compound, symmetry, case, functional, remark, conduction band minimum below the vacuum level [eV]
Sr2VO4, Pna21, "(100) surface, ending in O over Sr, SrO, SrO, VO, O, O, VO, SrO, SrO, Sr, O, SrO2, V, O, O, V and SrO, from the bulk band edges", r2SCAN+U, "The ionisation energy lies outside the usual range, so it may be wrong", 0.60
triclinic Ba(PF6)F (010), P-1, "top layer F, then F and Ba, from the bulk band edges", DFT-r2SCAN, -, 0.85
La2Se2S, Cmc21, "(010) surface, ending in Se over La, from the bulk band edges", DFT-HSE06, -, 4.57
monoclinic Na3In(PO4)2 (111), C2/m, "top layer a half-occupied layer of Na, then O, from the bulk band edges", DFT-HSE06, -, 1.87
tetragonal SrAu2O4 (121), I41/a, "top layer O, then O and Sr, from the bulk band edges", DFT-HSE06, -, 3.32
orthorhombic KNaGeO3 (010), Pna21, "top layer K, then O, from the bulk band edges", DFT-r2SCAN, -, -0.13
NdHO, P4/nmm, "(201) surface, ending in H3O3 over HO, from the bulk band edges", DFT-HSE06, 4f levels left out, 2.67
cubic Ag3Sn2Ge3P6 (110), I-43m, "top layer a half-occupied layer of Ag, then Ag2Sn2P2, from the bulk band edges", DFT-r2SCAN, -, 3.97
triclinic C11H10Cl2CuIN2S2 (100), P-1, "top layer Cl, then H, from the bulk band edges", r2SCAN+rVV10, -, 3.03
spinel Lu2CdS4 (111), -, "top layer a half-occupied layer of Lu, then Cd, from the bulk band edges", DFT-r2SCAN, -, 3.31
hexagonal Y2O2S (10-10), -, "top layer a half-occupied layer of S, then YO, from the bulk band edges", DFT-r2SCAN, -, 2.83
SrRuO4, I41/a, "(001) surface, ending in 2 O over SrRu, from the bulk band edges", DFT-HSE06, -, 4.27
triclinic Ag2S2O7 (001), P-1, "top layer a half-occupied layer of O, then a half-occupied layer of O and S, from the bulk band edges", DFT-HSE06, -, 4.41
BaZn2F6, P-31m, "(10-10) surface, ending in half a plane of BaF2 over Zn, from the bulk band edges", DFT-HSE06, -, 1.88
monoclinic Mn(SO4)2 (010), C2/m, "top layer 2 O, then MnS2O4, from the bulk band edges", r2SCAN+U+rVV10, -, 6.89
C24H18CuN2O8, P-1, "(101) surface, ending in OH (out of OH2) over C2OH (out of C3OH), C5O2H3 (out of C5O2NH4) and Cu, from the bulk band edges", r2SCAN+rVV10, -, 4.60
clinopyroxene ZnSiO3, C2/c, "(110) surface, ending in O over Zn, from the bulk band edges", DFT-r2SCAN, -, 4.09
triclinic Bi2ZnF12 (010), P-1, "top layer a half-occupied layer of F, then Bi, a half-occupied layer of F and Zn, from the bulk band edges", r2SCAN+rVV10, -, 8.29
tetragonal RuGa3 (001), P42/mnm, "top layer a half-occupied layer of Ga, then Ga, from the bulk band edges", DFT-r2SCAN, -, 3.88
orthorhombic AgPdRhO4 (011), Imma, "top layer a half-occupied layer of Pd, then Ag, from the bulk band edges", DFT-r2SCAN, -, 4.34
monoclinic Ag2Ga2Te3S (11-1), C2, "top layer GaTe, then Te, from the bulk band edges", DFT-HSE06, -, 4.18
monoclinic Fe2(OH)3Cl (11-1), C2/m, "top layer Cl, then OH, from the bulk band edges", DFT-HSE06, -, 2.14
Mn(PO4)F, P-1, "(10-1) surface, ending in O over PO, from the bulk band edges", DFT-HSE06, -, 6.89
orthorhombic Sr2MoO4 (001), Pbca, "top layer a half-occupied layer of O, then O, Sr2Mo, O, 2 O and O, from the bulk band edges", DFT-HSE06, -, 2.57